Calculated properties

When a Cl atom (bonded to Ti of the surface) of reacted SiH3Cl (split into SiH3 (on Si and Ti) and Cl (on Ti)) on bare C54-TiSi2(001) (coverage 0.64 per nm²) is calculated with r2SCAN+rVV10 (remark: the thin slab distorts; the surface is metastable, as it has a lower form; other products may be lower), the Cl–Ti bond length to the surface is 2.27 Å and the vertical offset Δz from the highest non-H atom of the pre-adsorption surface is 2.4 Å.